Calculated properties

[scalar-relativistic r²SCAN] two-atom system of uncharged B and V in free space, lowest electronic state found, relative to the separate atoms (remark: not checked against measurements; r2SCAN's free V atom has a configuration that isn't the lowest in CCSD(T)): interaction energy at a separation of 0.6 Å = 169.3 eV, interaction energy at a separation of 0.7 Å = 95.54 eV, interaction energy at a separation of 0.8 Å = 53.67 eV, interaction energy at a separation of 0.9 Å = 30.44 eV, interaction energy at a separation of 1 Å = 17.11 eV, interaction energy at a separation of 1.1 Å = 9.452 eV
[scalar-relativistic CCSD(T)] an isolated pair of neutral Mg and La atoms, lowest electronic state found, relative to the separate atoms (remark: not checked against measurements): interaction energy at a separation of 1.2 Å = 64.77 eV, interaction energy at a separation of 1.3 Å = 47.06 eV, interaction energy at a separation of 1.4 Å = 33.82 eV, interaction energy at a separation of 1.5 Å = 24.21 eV, interaction energy at a separation of 1.6 Å = 17.24 eV, interaction energy at a separation of 1.8 Å = 9.000 eV
[scalar-relativistic CCSD(T)] two-atom system of uncharged Ag and Ba in free space, lowest electronic state found, relative to the separate atoms (remark: not checked against measurements; less sure, as one determinant describes the pair poorly): interaction energy at a separation of 1.6 Å = 22.21 eV
[scalar-relativistic r²SCAN] an isolated pair of neutral As and Rb atoms, lowest electronic state found, relative to the separate atoms (remark: not checked against measurements): interaction energy at a separation of 2.2 Å = 1.522 eV, interaction energy at a separation of 2.4 Å = 0.180 eV, interaction energy at a separation of 2.6 Å = -0.582 eV, interaction energy at a separation of 2.8 Å = -0.932 eV
[scalar-relativistic MP2] two-atom system of uncharged Se and W in free space, lowest electronic state found, relative to the separate atoms (remark: not checked against measurements; lacks spin-orbit coupling, which matters here; less sure, as one determinant describes the pair poorly): interaction energy at a separation of 2 Å = -3.364 eV, interaction energy at a separation of 2.2 Å = -3.691 eV
[scalar-relativistic CCSD(T)] two-atom system of uncharged Kr and Pb in free space, lowest electronic state found, relative to the separate atoms (remark: not checked against measurements): interaction energy at a separation of 0.5 Å = 3504.5 eV, interaction energy at a separation of 0.6 Å = 1908.3 eV, interaction energy at a separation of 0.7 Å = 1123.9 eV, interaction energy at a separation of 0.8 Å = 687.2 eV, interaction energy at a separation of 0.9 Å = 427.2 eV, interaction energy at a separation of 1 Å = 271.8 eV
[scalar-relativistic ωB97M-V] two-atom system of uncharged Rb and La in free space, lowest electronic state found, relative to the separate atoms (remark: not checked against measurements): interaction energy at a separation of 0.8 Å = 606.3 eV, interaction energy at a separation of 0.9 Å = 391.4 eV, interaction energy at a separation of 1 Å = 264.2 eV, interaction energy at a separation of 1.1 Å = 182.9 eV, interaction energy at a separation of 1.2 Å = 128.1 eV, interaction energy at a separation of 1.3 Å = 90.34 eV
[scalar-relativistic CCSD(T)] two-atom system of uncharged Ca and I in free space, lowest electronic state found, relative to the separate atoms (remark: not checked against measurements): interaction energy at a separation of 2.2 Å = -0.030 eV, interaction energy at a separation of 2.4 Å = -1.855 eV
[scalar-relativistic Hartree-Fock] an isolated pair of neutral Cu and Hg atoms, lowest electronic state found, relative to the separate atoms (remark: not checked against measurements): interaction energy at a separation of 1.4 Å = 33.91 eV, interaction energy at a separation of 1.5 Å = 22.13 eV, interaction energy at a separation of 1.6 Å = 14.48 eV, interaction energy at a separation of 1.8 Å = 6.256 eV, interaction energy at a separation of 2 Å = 2.745 eV, interaction energy at a separation of 2.2 Å = 1.259 eV
[scalar-relativistic MP2] two-atom system of uncharged Fe and Pt in free space, lowest electronic state found, relative to the separate atoms (remark: not checked against measurements): interaction energy at a separation of 0.3 Å = 11055.8 eV, interaction energy at a separation of 0.35 Å = 7306.2 eV, interaction energy at a separation of 0.9 Å = 242.9 eV
[scalar-relativistic LDA] two-atom system of uncharged Sc and Te in free space, lowest electronic state found, relative to the separate atoms (remark: not checked against measurements): interaction energy at a separation of 0.25 Å = 11108.2 eV, interaction energy at a separation of 0.3 Å = 7198.9 eV, interaction energy at a separation of 0.35 Å = 4852.0 eV, interaction energy at a separation of 0.4 Å = 3404.7 eV, interaction energy at a separation of 0.45 Å = 2473.8 eV, interaction energy at a separation of 0.5 Å = 1846.8 eV
[scalar-relativistic LDA] two-atom system of uncharged Fe and Au in free space, lowest electronic state found, relative to the separate atoms (remark: not checked against measurements): interaction energy at a separation of 0.35 Å = 7369.8 eV, interaction energy at a separation of 0.4 Å = 4994.1 eV, interaction energy at a separation of 0.45 Å = 3504.9 eV, interaction energy at a separation of 0.5 Å = 2527.0 eV, interaction energy at a separation of 0.6 Å = 1359.4 eV, interaction energy at a separation of 0.7 Å = 744.5 eV
[scalar-relativistic r²SCAN] two-atom system of uncharged Tc and Sn in free space, lowest electronic state found, relative to the separate atoms (remark: not checked against measurements; r2SCAN's free Tc atom has a configuration that isn't the lowest in CCSD(T)): interaction energy at a separation of 1.1 Å = 157.1 eV, interaction energy at a separation of 1.2 Å = 103.8 eV, interaction energy at a separation of 1.3 Å = 68.62 eV, interaction energy at a separation of 1.4 Å = 45.33 eV, interaction energy at a separation of 1.5 Å = 29.57 eV, interaction energy at a separation of 1.6 Å = 18.58 eV
[scalar-relativistic MP2] an isolated pair of neutral Ru and Ag atoms, lowest electronic state found, relative to the separate atoms (remark: not checked against measurements; less sure, as one determinant describes the pair poorly): interaction energy at a separation of 0.5 Å = 2970.6 eV
[scalar-relativistic CCSD(T)] two-atom system of uncharged Ru and In in free space, lowest electronic state found, relative to the separate atoms (remark: not checked against measurements): interaction energy at a separation of 0.9 Å = 364.6 eV, interaction energy at a separation of 1 Å = 233.7 eV, interaction energy at a separation of 1.1 Å = 152.9 eV, interaction energy at a separation of 1.2 Å = 100.5 eV, interaction energy at a separation of 1.3 Å = 65.93 eV, interaction energy at a separation of 1.8 Å = 6.043 eV
[scalar-relativistic LDA] an isolated pair of neutral Ti and V atoms, lowest electronic state found, relative to the separate atoms (remark: not checked against measurements): interaction energy at a separation of 1.1 Å = 29.26 eV, interaction energy at a separation of 1.2 Å = 14.48 eV, interaction energy at a separation of 1.3 Å = 5.465 eV, interaction energy at a separation of 1.4 Å = 0.153 eV, interaction energy at a separation of 1.5 Å = -2.896 eV, interaction energy at a separation of 1.6 Å = -4.321 eV
[scalar-relativistic LDA] an isolated pair of neutral Hf and Ir atoms, lowest electronic state found, relative to the separate atoms (remark: not checked against measurements; lacks spin-orbit coupling, which matters here): interaction energy at a separation of 1.8 Å = -5.558 eV, interaction energy at a separation of 2 Å = -8.273 eV
[scalar-relativistic Hartree-Fock] two-atom system of uncharged In and Bi in free space, lowest electronic state found, relative to the separate atoms (remark: not checked against measurements; lacks spin-orbit coupling, which matters here): interaction energy at a separation of 2 Å = 6.423 eV, interaction energy at a separation of 2.2 Å = 2.675 eV, interaction energy at a separation of 2.4 Å = 0.943 eV, interaction energy at a separation of 2.6 Å = 0.164 eV
[scalar-relativistic LDA] two-atom system of uncharged Mn and Hf in free space, lowest electronic state found, relative to the separate atoms (remark: not checked against measurements; lacks spin-orbit coupling, which matters here): interaction energy at a separation of 1.6 Å = -0.668 eV, interaction energy at a separation of 1.8 Å = -3.313 eV, interaction energy at a separation of 2 Å = -3.442 eV
[scalar-relativistic MP2] two-atom system of uncharged C and Hf in free space, lowest electronic state found, relative to the separate atoms (remark: not checked against measurements; lacks spin-orbit coupling, which matters here): interaction energy at a separation of 0.8 Å = 118.9 eV, interaction energy at a separation of 0.9 Å = 68.12 eV, interaction energy at a separation of 1 Å = 38.36 eV, interaction energy at a separation of 1.2 Å = 10.34 eV, interaction energy at a separation of 1.3 Å = 3.899 eV, interaction energy at a separation of 1.4 Å = -0.162 eV
[scalar-relativistic MP2] an isolated pair of neutral Zr and Pd atoms, lowest electronic state found, relative to the separate atoms (remark: not checked against measurements): interaction energy at a separation of 0.9 Å = 316.2 eV, interaction energy at a separation of 1 Å = 189.5 eV, interaction energy at a separation of 1.1 Å = 115.0 eV, interaction energy at a separation of 1.2 Å = 70.23 eV, interaction energy at a separation of 1.3 Å = 42.66 eV, interaction energy at a separation of 1.4 Å = 24.78 eV
[scalar-relativistic PBE0] two-atom system of uncharged F and Os in free space, lowest electronic state found, relative to the separate atoms (remark: not checked against measurements; lacks spin-orbit coupling, which matters here): interaction energy at a separation of 1.4 Å = 2.206 eV, interaction energy at a separation of 1.5 Å = -1.277 eV, interaction energy at a separation of 1.6 Å = -3.101 eV
[scalar-relativistic r²SCAN] an isolated pair of neutral B and Kr atoms, lowest electronic state found, relative to the separate atoms (remark: not checked against measurements): interaction energy at a separation of 0.125 Å = 8572.3 eV, interaction energy at a separation of 0.15 Å = 6185.7 eV, interaction energy at a separation of 0.2 Å = 3552.0 eV, interaction energy at a separation of 0.25 Å = 2268.0 eV, interaction energy at a separation of 0.3 Å = 1561.1 eV, interaction energy at a separation of 0.35 Å = 1104.3 eV
[scalar-relativistic LDA] two-atom system of uncharged V and La in free space, lowest electronic state found, relative to the separate atoms (remark: not checked against measurements): interaction energy at a separation of 1.3 Å = 34.02 eV, interaction energy at a separation of 1.4 Å = 19.47 eV, interaction energy at a separation of 1.5 Å = 10.08 eV, interaction energy at a separation of 1.6 Å = 4.054 eV, interaction energy at a separation of 1.8 Å = -1.883 eV, interaction energy at a separation of 2 Å = -3.548 eV